Calculated properties

r²SCAN predicts that cubic NiTa [Pm-3m, #221] (with the lattice vectors of TaCu) has a density of states N(E) averaged over approximately EF ± 0.2 eV of 0.953 states/eV per atom, a spin polarisation in the vicinity of the Fermi level of -23.57 % and a maximum site-projected spin moment of 0.453 μB. GGA-PBEsol predicts that cubic CoTi [Pm-3m, #221] (+2% biaxial strain parallel to (110)) has a density of states N(E) averaged over approximately EF ± 0.2 eV of 1.139 states/eV per atom, an average vF of 3.187 10⁵ m/s, a spin polarisation in the vicinity of the Fermi level of 12.41 %, a maximum site-projected spin moment of 0.760 μB, a strain-induced change in total energy of 8.085 meV/atom and a mean in-plane normal stress in the tension-positive convention of 4.920 GPa. r²SCAN gives rhombohedral Pd2SiGe2 [R3m, #160] a density of states N(E) averaged over approximately EF ± 0.2 eV of 0.310 states/eV per atom. GGA-PBEsol predicts that cubic CrNaF6 [Fm-3m, #225] (remark: doubtful: the average over energy may be far from the value at the Fermi level itself, and can even change the other way) has a density of states N(E) averaged over approximately EF ± 0.2 eV of 0.972 states/eV per atom.